Computed values

Ca2RhPt3 [R-3m] by optB88-vdW -> formation energy -0.94 eV/atom
AgCs2F6Ga [Fm-3m, no. 225] by GGA-PBEsol -> static dielectric constant 8.7
Ge3SnY4 [Cm, no. 8] by MACE-MPA-0 (machine-learned potential) -> volume 24.2 Å³/atom
LuVN2 [P63/mmc] by HISS -> lowest optical phonon at the zone centre (negative if imaginary) 80.70 cm⁻¹
BaGeP [P-6m2, no. 187] by PET-MAD-S 1.6 (machine-learned potential) -> formation energy -0.69 eV/atom
BeHgMg2Te4 [P-42m, no. 111] by r2SCAN meta-GGA -> mean electronic relative permittivity 7.046, long-wavelength refractive index (mean over directions) 2.655
YMgB4 [P6/mmm], 2 + 2 superlattice by PET-OMAD-S (machine-learned potential) -> formation energy -0.35 eV/atom
Sc2Au2CuZnAl2 [P-4m2] by r2SCAN+SOC -> calculated band gap 0.00 eV